rev-vdW-DF2//r2SCAN+rVV10 run on clean Cu(111), reaction [C4H7O2]* + Ru(tmm)(CO)3 → [C4H7O2]Ru(tmm)(CO)2* + CO (Ru(tmm)(CO)3 = tricarbonyl(trimethylenemethane)ruthenium) at a full inhibitor layer of butanoic acid (bound by nPrCOOH → C4H7O2* + ½ H2; 6.1 per nm²), less one molecule per cell,, 1.48 nm² surface unit cell (remark: not checked against measurements; an unconfirmed saddle) finished: transition-state level, with the zero of energy at the separated reactants = 2.18 eV, surface reaction barrier starting from the adsorbed state = 2.50 eV